non-crystalline InGaZnO4 formed by cooling at 3 kelvin per picosecond, O atom (bonded to 3 Ga; 3.04 Å from the defect) at an O vacancy holding one H (charge +1; as H on metal; the missing O was bonded to 3 In; nearest metals In at 1.9 Å, In at 2.2 Å, In at 2.3 Å, Ga at 2.9 Å and Ga at 3.5 Å) by LAK on r²SCAN geometries (remark: such values missed their lab check; a learned potential made the glass) => ¹⁷O quadrupolar coupling constant C_Q 4.98 MHz
amorphous 3:1:2 indium-gallium-zinc oxide, O atom (bonded to 2 In and 1 Ga; 3.34 Å from the defect) at an O vacancy holding one H (charge -1; as H on metal; the missing O was bonded to 2 In and 2 Zn; nearest metals In at 1.3 Å, In at 1.7 Å, In at 2.8 Å, Zn at 3.8 Å and Ga at 3.8 Å) by LAK on r²SCAN geometries (remark: such values missed their lab check; a learned potential made the glass; metals trap two of the electrons, and in HSE06 such forms are almost never as stable as charge +1) => ¹⁷O quadrupolar coupling constant C_Q 4.51 MHz
amorphous 10:1:1 indium-gallium-zinc oxide, O atom (bonded to 5 In; to 4 In without the defect; 3.86 Å from the defect) at interstitial H (charge +1; as a hydroxyl; nearest metals Ga at 2.4 Å, In at 2.6 Å, In at 2.9 Å, In at 3.1 Å and In at 3.3 Å) by LAK on r²SCAN geometries (remark: such values missed their lab check; a learned potential made the glass; includes a lasting rearrangement of the glass; the sign means little, as η is near 1) => ¹⁷O quadrupolar coupling constant C_Q 1.37 MHz
non-crystalline In-Zn oxide of metal composition In:Zn = 1:3, O atom (bonded to 3 In and 1 Zn; 3.77 Å from the defect) at an O vacancy holding one H (charge -1; as H on metal; the missing O was bonded to 3 In and 1 Zn; nearest metals In at 1.7 Å, Zn at 2.0 Å, Zn at 2.2 Å, Zn at 2.7 Å and Zn at 3.0 Å) by HSE06 on r²SCAN geometries (remark: such values missed their lab check; a learned potential made the glass; it may ionize in a larger cell; metals trap two of the electrons, and in HSE06 such forms are almost never as stable as charge +1; the sign means little, as η is near 1) => ¹⁷O quadrupolar coupling constant C_Q -3.98 MHz